Computed values

HISS run on Pt8Rh [I4/mmm] finished: electronic density of states near the Fermi level (within about 0.4 eV) = 1.128 states/eV per atom
DFT (LDA) run on C4MoSi2Ti [P3m1], neutral C antisite on the Si site (site 2 of 2), supercell of 32 atoms finished: electronic density of states near the Fermi level (within about 0.4 eV) = 0.377 states/eV per atom
SevenNet-0+D3(BJ) (machine-learned potential) run on InPSr [P3m1], neutral In-site vacancy, vs. pure elements, 27 atoms/cell finished: formation energy E_f = 0.04 eV
DFT (LDA) run on (010)-oriented BiIn3Se6 surface [P21/m], 6.2 Å thick finished: E_vac − E_CBM = 4.96 eV
DFT-PBEsol run on F6FeGaRb [P312], neutral O at an interstitial site, vs. pure elements, 27 atoms/cell finished: formation energy E_f = -1.49 eV
DFT-r2SCAN run on In3Ga2Sb5 [I-4m2], (100) surface, 4.5 Å film finished: E_vac − E_CBM = 3.99 eV
DFT-r2SCAN run on Yb2OS2 [P21/c], (010) surface, 13.4 Å film (remark: 4f levels left out) finished: E_vac − E_CBM = 3.16 eV
PBE0 run on O8SiSn6 [I-4m2], Se at the Sn position, on 1 of 12 sublattice sites finished: calculated maximum gap around the Fermi energy = 2.455 eV, calculated HOMO-LUMO gap = 2.455 eV
DFT-r2SCAN run on (11-20)-oriented AlAuHf surface [P-6m2], 4.4 Å thick finished: specific surface energy = 1.72 J m⁻²
DFT-HSE06 run on Ag7Al [P-1], neutral Ag-site vacancy (site 4 of 4), supercell of 24 atoms finished: electronic density of states near the Fermi level (within about 0.4 eV) = 0.245 states/eV per atom
HISS+SOC run on (010)-oriented O6SrV2 surface [C2/m], 5.4 Å thick finished: calculated band gap Eg = 4.40 eV
r2SCAN+rVV10 run on SrCuCrS3 [P21/m], neutral Sr vacancy, 24-atom cell, from the pure elements finished: formation energy E_f = 5.27 eV